Computed values

Q: What does GGA-PBEsol give for an atomically thin sheet of Al3GaTe2SeS?
A: The energy of mixing from Ga4Te2SeS and Al4Te2SeS as such sheets is -7.947 meV/atom.

Q: What does HSE06+D3(BJ) give for an atomically thin sheet of Al2Ga2Te2SeS (remark: doubtful: it includes the strain energy of another functional's geometry)?
A: The energy of mixing from Ga4Te2SeS and Al4Te2SeS as such sheets is -12.85 meV/atom.